crystal; symmetry; theory; formation energy [eV per atom]
CdMnSnO4; Imma; DFT-HSE06; -1.6
PrNbO4; C2/c; r²SCAN+rVV10; -3.4
Y2SnSe; I41/amd; DFT-r2SCAN; -1.5
NdNi4Ga6; P-6m2; DFT-r2SCAN; -0.5
TbTa2Os2; I4/mmm; DFT-r2SCAN; -0.4
Ca8 Co7 La8 Nb8 O48 Pd1; P1; DFT-HSE06; -2.8
In6 O12 W1; R-3; r²SCAN+rVV10; -2.0
Na2 Nb4 O11; Cc; DFT-r2SCAN; -2.8
Ca1 Ga16 Mg7 Se16 Te16; C2; HSEsol; -0.8
CaCuP; P63/mmc; r²SCAN+rVV10; -1.0
Sb4S3; R-3m; r²SCAN+rVV10; -0.2
Nb4 Ru1; R-3m; DFT-r2SCAN; -0.2